trirutile-type MgBi₂O₆, biaxially strained by +0.5% in the (001) plane by r²SCAN => strain energy 0.433 meV/atom, mean in-plane stress σ_∥ (positive = tensile) 1.093 GPa
rhombohedral Al₄C₃ [R3̄m, No. 166], biaxially strained by -3% in the (101̄0) plane by r²SCAN => strain energy 26.06 meV/atom, mean in-plane stress σ_∥ (positive = tensile) -12.69 GPa
rhombohedral ordered Mg₀.₄Cd₀.₆S₀.₈Se₀.₂ [R3m, No. 160], biaxially strained by -1.5% in the (101̄0) plane by GGA-PBEsol => strain energy 2.688 meV/atom, mean in-plane stress σ_∥ (positive = tensile) -1.164 GPa
zincblende InN, (001) in-plane biaxial strain of +1.6%, no out-of-plane cell relaxation by PET-OMat-S+D3(BJ) (machine-learned potential) => strain energy 6.613 meV/atom, mean in-plane stress σ_∥ (positive = tensile) 4.069 GPa
Ti6Nb4CoPd [I4/mmm], +1.5% biaxial strain in the (110) plane by HSE (remark: doubtful) => strain energy -1.959 meV/atom
tetragonal BaTeSe₂ [P4mm, No. 99], biaxially strained by +2% in the (001) plane by PET-OMAD-S (machine-learned potential) => strain energy 8.360 meV/atom, mean in-plane stress σ_∥ (positive = tensile) 2.087 GPa
AgGaTe2 [I-42d], +1.5% biaxial strain in the (110) plane by GGA-PBEsol => strain energy 3.374 meV/atom, mean in-plane stress σ_∥ (positive = tensile) 1.199 GPa
tetragonal BaSrCa₂P₂O [I4mm, No. 107], -1% [001] uniaxial strain by MACE-MPA-0 (machine-learned potential) => strain energy 0.770 meV/atom, uniaxial stress σ (positive in tension) -1.005 GPa
wurtzite CdTe [P6₃mc, No. 186], biaxially strained by -0.75% in the (112̄0) plane by r²SCAN => strain energy 0.890 meV/atom, mean in-plane stress σ_∥ (positive = tensile) -0.452 GPa
normal spinel MgAl₂O₄, +0.8% [110] uniaxial strain by rigid-ion Morse (force field) => strain energy 0.405 meV/atom, uniaxial stress σ (positive in tension) 1.720 GPa
SrPbHf2O6 [Imm2], -1% uniaxial strain along [001] by MACE-MPA-0 (machine-learned potential) => strain energy 0.971 meV/atom, uniaxial stress σ (positive in tension) -2.215 GPa
monoclinic ordered CdS₀.₂₅Se₀.₇₅ [Pm, No. 6], biaxially strained by +0.8% in the (001) plane by Stillinger-Weber (force field) => strain energy 1.254 meV/atom, mean in-plane stress σ_∥ (positive = tensile) 0.909 GPa
MgCdHg3S5 [R3m], -3% biaxial strain in the (10-10) plane by BEEF-vdW => strain energy 10.49 meV/atom, mean in-plane stress σ_∥ (positive = tensile) -2.035 GPa
hexagonal CuIn [P6₃/mmc, No. 194], +3% [11̄00] uniaxial strain by MACE-MPA-0 (machine-learned potential) => strain energy 0.794 meV/atom, uniaxial stress σ (positive in tension) 0.366 GPa
tetragonal AgCu₂SbTe₄ [I4̄2m, No. 121], (110) in-plane biaxial strain of +1.5%, no out-of-plane cell relaxation by MACE-MPA-0 (machine-learned potential) => strain energy 3.843 meV/atom, mean in-plane stress σ_∥ (positive = tensile) 1.305 GPa
tetragonal MnGaGe [P4/nmm, No. 129], -2.4% [100] uniaxial strain by r2SCAN+rVV10 (remark: doubtful) => strain energy 2.325 meV/atom
monoclinic CaZrGeO₅ [C2/c, No. 15], biaxially strained by -0.8% in the (001) plane by GGA-PBEsol => strain energy 1.080 meV/atom, mean in-plane stress σ_∥ (positive = tensile) -1.646 GPa
orthorhombic Cs₂CdS₂ [Ibam, No. 72], (010) in-plane biaxial strain of +1.6%, no out-of-plane cell relaxation by MS1 => strain energy 2.083 meV/atom, mean in-plane stress σ_∥ (positive = tensile) 0.689 GPa
rhombohedral Na₂TaBiO₆ [R3, No. 146], biaxially strained by -0.8% in the (0001) plane by PET-OMat-S (machine-learned potential) => strain energy 0.948 meV/atom, mean in-plane stress σ_∥ (positive = tensile) -1.500 GPa
tetragonal ordered PtS₀.₅Se₀.₅ [P4̄m2, No. 115], -3% [110] uniaxial strain by GGA-PBEsol => strain energy 1.913 meV/atom, uniaxial stress σ (positive in tension) -0.935 GPa
tetragonal GeSe₂ [I4̄2d, No. 122], (110) in-plane biaxial strain of +3%, no out-of-plane cell relaxation by rVV10 (remark: doubtful: it relaxed to a cell whose proportions differ from the given one's by over 8%) => strain energy 8.974 meV/atom, mean in-plane stress σ_∥ (positive = tensile) 1.650 GPa
tetragonal Cs₂Sr₂PBi [P4mm, No. 99], biaxially strained by +1.5% in the (100) plane by SevenNet-l3i5 (machine-learned potential) => strain energy 2.247 meV/atom, mean in-plane stress σ_∥ (positive = tensile) 0.501 GPa
MoN2 [P63/mmc], +1.6% uniaxial strain along [1-100] by optB86b-vdW => strain energy 3.130 meV/atom, uniaxial stress σ (positive in tension) 6.992 GPa
tetragonal BeZnGe₂As₄ [I4̄, No. 82], applied [100]–[001] shear of +4.5% by GGA-PBEsol => strain energy 7.720 meV/atom, τ 2.627 GPa